At the r²SCAN+U+rVV10 level, Br6HgNi2 (No. 162) shows a Ni-site μ_spin magnitude (incl. SOC) of 1.63 Bohr magnetons.
At the DFT-r2SCAN level, Ga4LaRu (No. 63) shows an imaginary dielectric function ε2 (interband only) at 3 eV of 12 and an imaginary dielectric function ε2 (interband only) at 5 eV of 8.0.
At the DFT-r2SCAN level, NiSnSb (Pmn21) shows a mean Bader atomic volume of nickel of 14.8 Å3, a mean Bader atomic volume of tin of 22.8 Å3 and a mean Bader atomic volume of antimony of 24.9 Å3.
At the DFT-r2SCAN level, AlFe14Si (No. 123) shows a mean Bader atomic volume of iron of 11.9 Å3, a mean Bader atomic volume of aluminum of 7.5 Å3 and a mean Bader atomic volume of silicon of 13.8 Å3.
At the DFT-r2SCAN level, Ta6MnIn (Pm-3) shows an imaginary dielectric function ε2 (interband only) at 0.5 eV of 85, an imaginary dielectric function ε2 (interband only) at 0.75 eV of 67, an imaginary dielectric function ε2 (interband only) at 1 eV of 58, an imaginary dielectric function ε2 (interband only) at 1.25 eV of 46, an imaginary dielectric function ε2 (interband only) at 1.5 eV of 42 and an imaginary dielectric function ε2 (interband only) at 2 eV of 30.
According to r²SCAN+rVV10 shifted to the HSE06 gap, C14H22Cd2N6O12 (No. 2) has a static refractive index n(0) of 1.66, an electronic part of the relative permittivity (εel) of 2.76, a RI at 589 nm of 1.68, a long-wavelength birefringence of 0.147, a double refraction for 589 nm light of 0.158 and a constringence of 42.
At the DFT-r2SCAN level, CuScTiZn (No. 216) shows a CIELAB lightness L* of 68, a CIELAB a* of 14, a CIE b* of 3 and a CIELAB chroma of 14.
At the DFT-r2SCAN level, Al2AuY3 (No. 123) shows a DOS at the Fermi level of 0.61 per eV per atom.
According to DFT-HSE06, Rb2LaF6 (P-62m) has a calculated energy gap for one spin direction of 9.55 eV.
At the r²SCAN+U+rVV10 level, Cl8Np2V (No. 12) shows an atomic volume of 25 Å³/atom.
According to r²SCAN+rVV10, InS4Zr2 (No. 10) has a calculated energy band gap of 0.0 eV.
According to DFT-r2SCAN, Cd3Pb3Th2 (No. 47) has a real permittivity ε′ at 633 nm of -8.6 and an absorptive part ε2 of the complex permittivity for 633 nm light of 17.
According to DFT-r2SCAN, Ta10Ge6C (P-31m) has a density of states at the Fermi level with spin-orbit coupling of 0.47 per eV per atom.
According to DFT-r2SCAN, CaNiPdSi2 (No. 119) has an absolute value of the nuclear quadrupole coupling constant of nickel of 2.39 MHz, a highest-frequency Ni NQR line of 1.20 MHz, an EFG Vzz (Pd) of 1.34 ×10²¹ V/m², an EFG asymmetry parameter η at the Pd site of 0.00, an absolute value of the nuclear quadrupole coupling constant of palladium of 21.5 MHz and a highest-frequency Pd NQR line of 6.44 MHz.
According to r²SCAN+rVV10, BaCaPb2Cl8 (Pmmm) has a convex hull distance ΔE_hull of 41 meV per atom, a cohesive energy (E_coh) of 3.91 eV per atom, a ρ of 4.29 g/cm^3 and a heat of formation with spin-orbit effects included of -2.095 eV per atom.
At the r²SCAN shifted to the HSE06 gap level, CoRhSn2Ta2 (No. 6) shows a calculated absorption onset relative to the band gap of 0.52 eV, an E_onset (direct absorption, α = 10/μm) of 2.17 eV, an α at 589 nm (direct transitions only) of 7.1 per μm and a theoretical maximum power conversion efficiency of a 0.5 μm thick solar cell from direct absorption of 18.8 %.
At the DFT-HSE06 level, CeP2S7Tl2 (No. 14) shows a calculated energy band gap of 3.1 eV.
At the r²SCAN+U+rVV10 level, Cl6K2V (No. 71) shows an EFG Vzz (K) of -0.28 ×10²¹ V/m², an EFG asymmetry parameter η at the K site of 0.55, an absolute value of the nuclear quadrupole coupling constant of potassium of 0.408 MHz, a highest-frequency K NQR line of 0.214 MHz, an EFG Vzz (V) of 9.64 ×10²¹ V/m² and an EFG asymmetry parameter η at the V site of 0.12.
At the DFT-r2SCAN level, HfFe4Rh (F-43m) shows a real permittivity ε′ at 633 nm of -7.8 and an absorptive part ε2 of the complex permittivity for 633 nm light of 30.
At the r²SCAN+rVV10 level, C3H5KO4 (No. 14) shows an effective hole mass 9° away from the [10−1] direction of 10 m_0, a hole eff. mass (b direction) of 25 m_0 and a m* of holes at 30° from the normal to (100) of 31 m_0.
At the r²SCAN+rVV10 level, MnSb3 (No. 204) shows a B0 of 42 GPa.
At the DFT-r2SCAN level, AsLaPt (No. 109) shows a CIELAB lightness L* of 70, a CIELAB a* of -3, a CIE b* of 3 and a CIELAB chroma of 4.
At the DFT-r2SCAN level, Au11MgSr (No. 12) shows an EFG Vzz (Sr) of 0.67 ×10²¹ V/m², an EFG asymmetry parameter η at the Sr site of 0.42, an absolute value of the nuclear quadrupole coupling constant of strontium of 4.95 MHz, a highest-frequency Sr NQR line of 0.814 MHz, an EFG Vzz (Mg) of 1.46 ×10²¹ V/m² and an EFG asymmetry parameter η at the Mg site of 0.84.
According to DFT-r2SCAN, CaCuAl (P-62m) has a Drude plasma energy ħΩ_p of 5.04 eV, an rms Fermi velocity ⟨v_F²⟩^(1/2) of 6.43 ×10⁵ m/s, a product of resistivity and mean free path of 13.8 ×10⁻¹⁶ Ω m², a smallest intraband plasma frequency of 4.80 eV, a maximum plasma energy ħω_p of 5.15 eV and a best-axis ρλ of 13.4 ×10⁻¹⁶ Ω m².